First-principles data

ordered Ta₂.₅Nb₀.₅Te₄ (Pm) was studied in r2SCAN, where its density of states within about 0.4 eV of the Fermi level equals 0.380 states/eV per atom and its energy of mixing from Nb3Te4 and Ta3Te4 in the P63/m structure equals -0.943 meV/atom.

Within AM05, VMoSi₂Ge₂ (Aem2) is found to have a density of states within about 0.4 eV of the Fermi level of 0.339 states/eV per atom.

Within HSEsol, a Zr atom occupying a Ta lattice site in TaCo₂Cu (P4/mmm) (site fraction 1/8) (remark: doubtful: the average over energy may be far from the value at the Fermi level itself, and can even change the other way) is found to have a density of states within about 0.4 eV of the Fermi level of 0.134 states/eV per atom.

Within HSEsol, a P atom occupying a N lattice site (next to 3 Hf and 3 Sc) in Sc₂HfN₃ (P-3m1) (site fraction 1/12) is found to have a density of states within about 0.4 eV of the Fermi level of 0.147 states/eV per atom.